DFT results

Compound, Space group, Case, Functional, Remark, Mean electron effective mass [electron masses]
Rb3CrO8, I-42m, -, vdW-DF2, -, 4.44
beta-vanadium pentoxide, -, (001) in-plane biaxial strain of -1%, vdW-DF-C09, doubtful, 0.96
titanite-type CaGe2O5, C2/c, +3.6% shear strain between [100] and [010], DFT (PBEsol), -, 0.34
WSSe, P3m1, -, rev-vdW-DF2, -, 0.44
BaMgTe2, "P4/mmm, No. 123", -, TASK, -, 0.28
BaSrBi4O12, C2/m, +0.8% biaxial strain in the (001) plane, DFT (PBEsol), -, 0.41
Sn3S5Te, "P31m, No. 157", -, vdW-DF-cx, -, 0.32
PdGeS2Se, "C2/m, No. 12", "biaxially strained by +1.5% in the (010) plane, cell otherwise fixed", rev-vdW-DF2, -, 0.38
C6H5FN2, P-1, at 6 GPa, r2SCAN+D3(BJ), doubtful, 3.42
Sb2SSe2, Cc, -, DFT (PBEsol), -, 0.34
SrYLuF8, "C2/c, No. 15", -, r2SCAN meta-GGA, -, 0.83
Mg2SiO4, P-3m1, -, SCAN, -, 0.41